DFT results

Calculations on Cu3In2AlO6 [C2/m] with GGA-PBE yield an a-axis lattice constant of 5.541 Å, a lattice parameter b of 9.617 Å, a c lattice constant of 6.075 Å, a density ρ of 5.857 g/cm3, an average nearest-neighbor distance ⟨d_NN⟩ of 1.926 Å and an interaxial angle β in the conventional cell of 107.9 deg.
Calculations on ordered ZrGe₀.₅Si₁.₅ [C2/m, monoclinic] with PET-OMat-S (machine-learned potential) yield a formation enthalpy of -0.64 eV/atom.
Calculations on a film, in (100) orientation, of MgAg₃ (ca. 8 Å thick, outermost magnesium exchanged for cadmium) with LDA (remark: doubtful) yield a DOS within ~0.2 eV of E_F of 0.317 states/eV per atom.
Calculations on neutral P_Ga (site 2 of 2) in ordered Ga₀.₇₅Al₀.₂₅P [Pmm2, orthorhombic] (32-site supercell, all Δμ = 0 relative to the elemental phases) with PET-MAD-S 1.6 (machine-learned potential) yield a formation enthalpy of 2.52 eV.
With r²SCAN, we obtain for neutral Pt_Co (next to 2 Co, 2 Pd and 6 Si) in Co₂PtPdSi₄ [Pm, monoclinic] (32-site supercell, all Δμ = 0 relative to the elemental phases) (remark: doubtful: it includes the strain energy of another functional's geometry) a formation enthalpy of -0.36 eV.
Calculations on neutral P_As in Al₆P₅As [P4̄m2, tetragonal] (48-atom simulation cell) with GGA-PBE yield a calculated largest spacing between adjacent energy levels near the Fermi level of 1.452 eV and a calculated energy gap between occupied and unoccupied states of 1.452 eV.
With GGA-PBEsol, we obtain for a film, in (110) orientation, of mercuric telluride (ca. 12 Å thick, outermost tellurium exchanged for selenium) an electron affinity of 4.86 eV.
Calculations on Mg₂CdZnS₂O₂ [Pm, monoclinic] with LDA yield a direction-averaged hole mass m_h (harmonic mean) of 0.584 m_0 and an energy of mixing ΔE_mix (reference states: Mg₂CdZnO₄ and Mg₂CdZnS₄, both in space group Pm) of 48.45 meV atom⁻¹.
Calculations on Ge_Sc (3-fold site) in a sheet of Sc₂SeTe₂ (x_Ge = 25%) with GGA-PBE (remark: doubtful) yield a workfunction of 5.65 eV.
With PBE+D3(BJ), we obtain for the (112̄0) face of KCaCO₃F [P6̄m2, hexagonal] (slab thickness = 10.2 Å) an electron affinity of 1.17 eV.
With GGA-PBEsol, we obtain for Hf substituting for In in InRu [Pm-3m] (1 in 16) (remark: doubtful) a DOS within ~0.4 eV of E_F of 0.870 states/eV per atom.
With GGA-PBEsol, we obtain for a 2D sheet of ZrTiP₂Cl₂ (remark: doubtful) an ionisation energy of 6.24 eV.